First-principles data

| crystal | system | functional | remark | E_a relative to separately adsorbed reactants [eV] |
|---|---|---|---|---|
| surface reaction MoO₂(C₂H₅)Cl(ads) + H(ads) → MoO₂Cl(ads) + C₂H₆(ads) on Mo(110) | - | optB88-vdW//rev-vdW-DF2 | the same calculation in rev-vdW-DF2 missed its lab check; further bonds break past the saddle | 1.13 |
| surface reaction CCHCHCHO(ads) + O(ads) → CCHCHCO(ads) + OH(ads) on Ru(10-11) | - | optB88-vdW//rev-vdW-DF2 | the same calculation in rev-vdW-DF2 missed its lab check | 1.53 |
| the reaction Rh(acac)2* + O* → Rh(acac)* + CH3C(O)2CHC(CH3)O* on Rh(111) | acac: acetylacetonate | RPBE//rev-vdW-DF2 | close to its periodic image, so may depend on the cell's size; DFT didn't follow the whole path | 1.89 |
| surface reaction CH₂CHCH(ads) + O(ads) → CH₂CHC(ads) + OH(ads) on Ir(211) | - | RPBE//rev-vdW-DF2 | a much lower path may exist | 2.25 |